Calculated properties

Crystal  Space group  System  Functional  Remark  ΔE<sub>sub</sub> [eV]
Ta3Nb5P8  Cm  C substituting for P (site 4 of 8), 1 in 16  DFT-HSE06  -  2.66
Ga<sub>3</sub>In<sub>5</sub>P<sub>5</sub>Sb<sub>3</sub>  P1  point defect Cd<sub>Ga</sub> (site 2 of 3), 1 of 6 replaced  OFR2  doubtful: it includes the strain energy of another functional's geometry  0.93
GaPdRhTi  I-4m2  point defect Pb<sub>Ga</sub>, 1 of 8 replaced  r²SCAN+SOC  -  1.88
TaTlF<sub>6</sub>  Fm-3m  vanadium atom occupying a tantalum lattice site, 1 of 4 replaced  DFT-HSE06  doubtful: it includes the strain energy of another functional's geometry  3.67
AuScBaTe<sub>3</sub>  Cmcm  point defect As<sub>Te</sub> (3-fold site), 1 of 18 replaced  r²SCAN+SOC  doubtful: it includes the strain energy of another functional's geometry  0.84
Ni<sub>3</sub>Pd<sub>3</sub>Co<sub>2</sub>  Cm  point defect Al<sub>Pd</sub> (next to 4 Co, 5 Ni and 3 Pd), 1 of 9 replaced  DFT-HSE06  doubtful: it includes the strain energy of another functional's geometry  -0.71
zinc-blende gallium arsenide  -  point defect Na<sub>Ga</sub>, 1 of 16 replaced  SOGGA11  doubtful: it includes the strain energy of another functional's geometry  2.73
Sn<sub>2</sub>Pb<sub>3</sub>S<sub>3</sub>Se<sub>2</sub>  Cm  point defect As<sub>Se</sub> (next to 6 Pb), 1 of 6 replaced  MACE-MPA-0 (machine-learned potential)  -  1.33
Te<sub>4</sub>O<sub>9</sub>  R-3  point defect Pd<sub>Te</sub> (6-fold site), 1 of 8 replaced  rev-vdW-DF2  -  4.51
Sn3Ge4  P-1  Tl substituting for Sn (site 3 of 3), 1 in 12  PET-MAD-S 1.6 (machine-learned potential)  -  0.67
Al<sub>2</sub>CoRh<sub>2</sub>CrTi<sub>2</sub>  P-4m2  point defect Ru<sub>Rh</sub> (site 1 of 2), 1 of 8 replaced  MACE-MPA-0 (machine-learned potential)  -  0.27
Mg2Mo3O8  P63mc  Ge substituting for O (next to 2 Mg and 2 Mo), 1 in 16  DFT-r2SCAN  doubtful: the cell's symmetry or starting geometry may have kept it from a lower structure  6.31
Ga<sub>2</sub>PtBa  R-3m  point defect Y<sub>Ba</sub>, 1 of 8 replaced  MS-PBEl  doubtful: it includes the strain energy of another functional's geometry  0.10
TiSrBaSe<sub>4</sub>  P2<sub>1</sub>/m  point defect Zr<sub>Ti</sub>, 1 of 4 replaced  BLYP  doubtful: it includes the strain energy of another functional's geometry  -0.29
Co<sub>3</sub>Se<sub>4</sub> (tricobalt tetraselenide)  I4<sub>1</sub>/amd  point defect Sb<sub>Se</sub>, 1 of 16 replaced  SCAN+rVV10  doubtful: it includes the strain energy of another functional's geometry  0.96
V<sub>2</sub>AgScO<sub>7</sub>  C2  point defect Nb<sub>V</sub>, 1 of 6 replaced  DFT-HSE06  -  -0.65